Computed values

Formula; Space group; Method; Result
Zn2InTeO6; C2/c; r²SCAN shifted to the HSE06 gap; "long-wavelength index of refraction 2.65; ion-clamped dielectric constant 7.03; index of refraction n for 589 nm light 1.71; long-wavelength Δn 0.651; optical anisotropy Δn (589 nm) 0.807; optical absorption edge at 1 μm⁻¹ (direct transitions only) 1.19 eV"
hexagonal IrNi5; P-62m, No. 189; r²SCAN; "distance between nearest nickel atoms 2.49 Å; minimum nickel–iridium bond distance d_min 2.51 Å"
K5SiO4(OH); C2/m; r²SCAN; volume per atom 16.5 A^3/atom
rhombohedral HfU3Tl3S8; R-3m, No. 166; r²SCAN+rVV10; volume per atom 27.3 A^3/atom
hexagonal AlCoU; P-62m, No. 189; r²SCAN; "mean Bader charge on uranium atoms 1.01 e; mean Bader charge on cobalt atoms -2.05 e; mean Bader charge on aluminum atoms 1.04 e"
monoclinic Rb5BrCl4; C2/m, No. 12; HSE; calculated band gap E_g 5.86 eV
V2PdN; Pmmn; r²SCAN; "average Bader volume per V atom 9.5 Å^3; average Bader volume per Pd atom 17.7 Å^3; average Bader volume per N atom 9.4 Å^3"
tetragonal Ni4CBi2; I4/mmm, No. 139; r²SCAN; "average Bader volume per Ni atom 12.0 Å^3; average Bader volume per C atom 8.0 Å^3; average Bader volume per Bi atom 24.1 Å^3"